Simulation summary

[HSE06] triclinic MgCr3Am4O12 [P-1, No. 2]: sizes of the largest moments within atomic spheres (Am) = 5.30 μB, sizes of the largest moments within atomic spheres (Cr) = 2.39 μB
[r2SCAN] monoclinic Li4PtRuO6 [C2, No. 5]: cohesive energy with spin-orbit coupling = 4.48 eV/atom
[r2SCAN] orthorhombic Ca4CuAl3 [Pmm2, No. 25]: field gradient Vzz (Cu) = -4.50 ×10²¹ V/m², field gradient's asymmetry (Cu) = 0.66, quadrupole coupling size (Cu) = 23.9 MHz, highest NQR line (Cu) = 12.8 MHz
[r2SCAN] tetragonal Na5AuO2Se [P4/mmm, No. 123]: formation energy = -1.24 eV per atom
[r²SCAN+rVV10] C16H17NO4SZn [P21]: nearest neighbours (H–C) = 1.08 Å, nearest neighbours (C–O) = 1.25 Å, nearest neighbours (N–C) = 1.30 Å, nearest neighbours (C–C) = 1.36 Å, nearest neighbours (O–S) = 1.53 Å, nearest neighbours (Zn–O) = 1.95 Å
[r2SCAN] tetragonal MnNi2Rh [P4/mmm, No. 123]: volume = 12.1 Å³ per atom
[r2SCAN] cubic K2URuO6 [Fm-3m, No. 225]: formation energy = -2.33 eV per atom
[r2SCAN] tetragonal Sr10MgRu4O20 [I4/m, No. 87], 99Ru Mössbauer spectroscopy: isomer shift against Ru metal (Ru) = -0.09 mm/s, quadrupole coupling (Ru) = 0.38 mm/s, field gradient Vzz (Ru) = 4.93 ×10²¹ V/m², field gradient's asymmetry (Ru) = 0.66
[r²SCAN+rVV10] orthorhombic KIn2Sn2Br7 [Imm2, No. 44]: volume = 36.6 Å³ per atom
[r2SCAN] orthorhombic Y4CoGa3 [Pmm2, No. 25]: mean field temperature = 471 K, Curie Weiss temperature = 471 K, magnon bandwidth = 441 meV
[r2SCAN] rhombohedral Ce2YNi2Si2 [R-3m, No. 166]: plasma frequency = 2.03 eV, rms Fermi velocity = 2.12 ×10⁵ m/s, resistivity times mean free path = 29.6 ×10⁻¹⁶ Ω m², lowest plasma frequency = 1.92 eV, highest plasma frequency = 2.08 eV, resistivity times mean free path along best axis = 28.5 ×10⁻¹⁶ Ω m²
[r²SCAN+rVV10] trigonal NaHgNpCl6 [P312, No. 149]: net magnetic moment = 0.44 μB per atom
[r²SCAN+rVV10] monoclinic C4H4Li2O6 [P21/c, No. 14]: mean Bader charge (Li) = 0.90 e, mean Bader charge (H) = 0.36 e, mean Bader charge (C) = 1.13 e, mean Bader charge (O) = -1.29 e
[r2SCAN] monoclinic Ca3La2Au2 [C2/m, No. 12]: mean Bader basin volume (Ca) = 18.3 Å³, mean Bader basin volume (La) = 40.6 Å³, mean Bader basin volume (Au) = 44.9 Å³
[r2SCAN] orthorhombic LaZrCu10 [Pmmm, No. 47]: mean Bader basin volume (La) = 20.8 Å³, mean Bader basin volume (Zr) = 15.3 Å³, mean Bader basin volume (Cu) = 13.9 Å³
[r2SCAN] monoclinic ordered Ba0.5Sr1.5NH [Cm, No. 8]: electrons per atom (filled shells, Ba 5p) = 5.9, band centre from the valence band top (filled shells, Ba 5p) = -12.23 eV, electrons per atom (filled shells, N 2p) = 4.8, band centre from the valence band top (filled shells, N 2p) = -0.38 eV, electrons per atom (filled shells, H 1s) = 1.6, band centre from the valence band top (filled shells, H 1s) = -2.94 eV